When an As dangling bond (backed by two Ga and one As) with O in place of the As near the interface of Al2O3 on As-terminated GaAs(001) (1.2 Å into the GaAs from interface 2, the lower As-terminated (001) face of GaAs against Al2O3) is calculated with HSE (remark: one site in one model; shallow levels aren't counted; the defect moves or rebonds away from this site; a nearby site is lower; a lower state of another sort isn't counted; includes a wider rearrangement of the stack), the thermodynamically stable charge state for EF at the GaAs valence band maximum is 1 e and the most stable defect charge when the Fermi energy is at the bottom of the GaAs conduction band is -2 e.